First-principles data

1. cubic Y2O3 (Ia-3), Fe on Y's site, charge 0, spin 5/2, on the Y site with 6 O at a mean 2.28 Å, about S6 symmetry: PBEsol on HSE06 geometries N↑ − N↓ summed over all Fe atoms 4.08 electrons, N↑ − N↓ summed over all O atoms 0.86 electrons, N↑ − N↓ summed over all Y atoms 0.06 electrons